Computed values

According to r²SCAN, strontium iridium germanide (Sr3Ir4Ge4) [I-43m] has a heat of formation of -0.71 eV atom⁻¹.